## ordered Ti$_2$Mo$_{0.5}$W$_{0.5}$P$_2$ (P4/m, No. 83)
WC results
remark: doubtful: it includes the strain energy of another functional's geometry
mixing enthalpy with respect to P4/mbm Ti$_2$WP$_2$ and P4/mbm Ti$_2$MoP$_2$: -0.876 meV per atom